First-principles data

crystal; symmetry; theory; absorption cross section per particle volume (C_abs/V) for a small sphere immersed in water, 400 to 700 nm [μm²/μm³]; absorption cross section per particle volume (C_abs/V) for a small sphere immersed in water, 700 to 1350 nm [μm²/μm³]
NiIr4; I4/m; r²SCAN; 6.8; 1.9
Pd3PtIn2; Cmmm; r²SCAN; 19; 4.8
rhombohedral Sc₄IrAu₂Zn; R3̄m; r²SCAN; 22; 7.3
tetragonal YNi₄Sn₂; I4/mcm; r²SCAN; 17; 6.5
cubic Dy₄FeGa₁₂; Im3̄m; r²SCAN; 11; 3.7
tetragonal AgTeSe₂; I4/mmm; r²SCAN; 41; 1.1
monoclinic W₇Mo₅; C2/m; r²SCAN; 9.5; 5.2
CrMnFeAl; R3m; r²SCAN; 12; 4.1
NiCu2Au; P4/mmm; r²SCAN; 20; 4.2
orthorhombic LaNi₂Au; Pmma; r²SCAN; 18; 5.6
hexagonal Ca₂Zn₂I; P6₃/mmc; r²SCAN+rVV10; 40; 6.9
orthorhombic Sr₂IrO₃; Immm; r²SCAN; 26; 2.0
orthorhombic Zr₆ZnC₄; Cmcm; r²SCAN; 14; 7.5
rhombohedral CaHfBi₂; R3̄m; r²SCAN+rVV10; 14; 4.6
hexagonal SrNi₂In₉; P6/mmm; r²SCAN; 12; 3.0
tetragonal YHfIn₆; P4/mmm; r²SCAN; 13; 4.3
orthorhombic SrRh; Cmcm; r²SCAN; 14; 6.4
tetragonal Ca₂Pt₄GeSb₃; P4̄m2; r²SCAN; 25; 6.7
FeNi; Pmma; r²SCAN; 12; 5.6
Sn2TaS2; P63/mmc; r²SCAN+rVV10; 17; 3.4
tetragonal Mn₅Ga₂Si; I4/mmm; r²SCAN; 13; 5.6
BiIn3Te4; Immm; r²SCAN+rVV10; 13; 7.2
tetragonal ZrPtGa₅; P4/mmm; r²SCAN; 15; 4.3
tetragonal YV₂Si₂; I4/mmm; r²SCAN; 15; 4.1
orthorhombic Ti₅As₂S; Pbam; r²SCAN; 17; 4.6
Pt5Cu6Au; Cmmm; r²SCAN; 17; 4.3
Ta2Ru5Si; Pbam; r²SCAN; 6.3; 3.9
orthorhombic AgAu₅Zn₆; Cmmm; r²SCAN; 17; 1.2
monoclinic Nb₂RhS₆; C2/m; r²SCAN+rVV10; 9.1; 5.4
orthorhombic TiPd₄Pt; Cmmm; r²SCAN; 8.9; 3.2
Pd2PtAg5; Immm; r²SCAN; 21; 5.2
trigonal AgNb₂Se₄; P3m1; r²SCAN+rVV10; 8.4; 2.9